formula; space group; method; remark; result
rhombohedral GeO6Sc2Zn; R3; HSE; -; "calculated min. direct gap 5.33 eV; calculated band-gap energy (incl. SOC) 5.28 eV"
K5Y2Si4O13F; P21/m; HSE; -; "calculated min. direct gap 6.19 eV; calculated band-gap energy (incl. SOC) 6.17 eV"
monoclinic CdO5SiTi; C2/c; HSE; -; "calculated min. direct gap 4.29 eV; calculated band-gap energy (incl. SOC) 4.18 eV"
rhombohedral CsLiNaP; R3m; HSE; -; "calculated min. direct gap 0.77 eV; calculated band-gap energy (incl. SOC) 0.71 eV"
C20H10Cl2N2O2; P-1; HSE; -; "calculated min. direct gap 2.18 eV; calculated band-gap energy (incl. SOC) 2.04 eV"
monoclinic CaF14H2Sb2; P21/c; HSE; -; "calculated min. direct gap 7.54 eV; calculated band-gap energy (incl. SOC) 7.53 eV; calculated direct band gap with SOC 7.54 eV"
LiTlCa2Cl6; R3; HSE; -; "calculated min. direct gap 5.20 eV; calculated band-gap energy (incl. SOC) 4.95 eV; calculated direct band gap with SOC 4.95 eV"
monoclinic HNdO11S3; P21/c; HSE; 4f levels left out; calculated min. direct gap 7.52 eV